Calculated properties

| Crystal | System | Functional | Remark | E_t − E_V (+1/0, m-HfO2) [eV] | E_t − E_V (0/-1, m-HfO2) [eV] |
|---|---|---|---|---|---|
| F-decorated V_O near the interface between the (001) face of monoclinic HfO2 and amorphous SiO2 | within monoclinic HfO2, 1.5 Å away from interface no. 1 | r2SCAN | one site in one model; a metastable level in HSE06; the same calculation in HSE06 missed its lab check | 4.32 | 3.87 |